DFT results

Formula; System; Theory; Remark; Result
substitutionally Sn-doped Σ9 (221)[1-10] symmetric tilt boundary in fcc Au; 0.51 nm² of GB area per Sn atom, stretched perpendicular to the GB plane at 0 K, in-plane lattice parameters fixed, bicrystal of 76 sites, 5.8 Å minimum width, GBs 13 Å apart, strain measured from the undoped bicrystal length, tension taken as positive; RPBE; -; "normal stress at 0% strain -1.0 GPa; normal stress at 3% strain 2.3 GPa; normal stress at 6% strain 4.6 GPa; normal stress at 9% strain 5.7 GPa; normal stress at 10.5% strain 5.7 GPa; normal stress at 12% strain 4.6 GPa"
(112)[1-10] symmetric tilt grain boundary in C11b MoSi2; tension ⊥ GB, T = 0 K, fixed lateral cell, 42-site bicrystal, min. width 4.5 Å, GB–GB distance 14 Å, E_cut 450 eV, ε vs. clean bicrystal length, tension > 0; DFT (PBEsol); not fully relaxed; "normal stress at 14.25% strain 18.8 GPa; normal stress at 15% strain 17.6 GPa"
Mg substituting for Cu at the Σ5 (210)[001] symmetric tilt grain boundary in fcc Cu; one Mg atom per 0.14 nm² of boundary, pulled along its normal at 0 K with the lateral lattice held, 30-site bicrystal 3.6 Å across at its narrowest with boundaries 12 Å apart, strain counted from the clean bicrystal's length, tension positive; r2SCAN meta-GGA; not fully relaxed; normal stress at 21% strain 8.8 GPa
a perfect crystal of L12 Al3Sc; pulled normal to (111) at 0 K with the lateral lattice held and no shear, in its smallest cell, which allows no slip, tension positive; RPBE; -; "normal stress at 18% strain 13.5 GPa; normal stress at 21% strain 13.8 GPa; normal stress at 21.75% strain 13.8 GPa; normal stress at 22.5% strain 13.8 GPa; normal stress at 24% strain 13.7 GPa; normal stress at 27% strain 13.5 GPa"
undoped Σ9 (221)[1-10] symmetric-tilt GB of fcc Ir; tension ⊥ GB, T = 0 K, fixed lateral cell, 76-site bicrystal, min. width 5.4 Å, GB–GB distance 13 Å, E_cut 450 eV, ε vs. clean bicrystal length, tension > 0; r2SCAN meta-GGA; not fully relaxed; "normal stress at 9.75% strain 22.2 GPa; normal stress at 10.5% strain 22.0 GPa; normal stress at 12% strain 22.1 GPa"